formula & space group & system & functional & remark & result \\
\hline
CuRb$_2$F$_5$ & P4/mmm & neutral F vacancy (5-fold site), 32-atom supercell & HSE06 & - & computed gap between filled and empty levels 1.792 eV; net spin moment of the cell 1 μB; largest spin moment on one atom 1.183 μB \\
GaInAs$_2$ & Pmm2 & neutral antisite As on the Ga sublattice (site 1 of 2), 24-atom supercell & HSE06 & - & computed gap between filled and empty levels 0.000 eV \\
ZrTiGe2Te2 & P4mm & Hf substituting for Zr, 1 in 4 & rev-vdW-DF2 & - & computed gap between filled and empty levels 0.000 eV \\
CdZnO2 & P2 & In substituting for Cd (site 2 of 2), 1 in 6 & BEEF-vdW & - & computed gap between filled and empty levels 0.000 eV \\
TiBaO$_3$ & C222$_1$ & substitutional Rb impurity at the Ba site (site 2 of 2), 1 out of 6 & GW (G0W0@r²SCAN) & - & computed gap between filled and empty levels 1.879 eV \\
Bi$_8$Se$_5$Cl & Cm & close dopant pair & r²SCAN+D3(BJ) & - & computed gap between filled and empty levels 0.000 eV \\
SnGeSe2 & P21/c & neutral Ge-on-Se antisite (next to 2 Ge and 1 Sn), 32-atom cell & B3LYP & - & computed gap between filled and empty levels 0.840 eV \\
CrLiRbO$_4$ & P31c & substitutional H impurity at the O site (5-fold site), 1 out of 24 & vdW-DF-C09 & doubtful: the cell's symmetry or starting geometry may have kept it from a lower structure & computed gap between filled and empty levels 0.000 eV \\